Calculated properties

Crystal; Symmetry; Case; Method; Remark; ²⁷Al Fermi contact coupling A_iso [MHz]; ²⁷Al anisotropic hyperfine constant b (A∥ = a + 2b) [MHz]
theta-Al2O3; C2/m; Mg on Al's site next to a vacancy of O, charge 0, spin 1/2, on the O site with 3 Al at a mean 1.83 Å and the Al site with 6 O at a mean 1.93 Å, about C1 symmetry, nucleus: Al with 3 O at 1.74 to 1.78 Å, with the most spin; DD-PBE0 on HSE06 geometries; "this charge is never the stable one; the isotropic part lacks core polarization"; 530; 31.3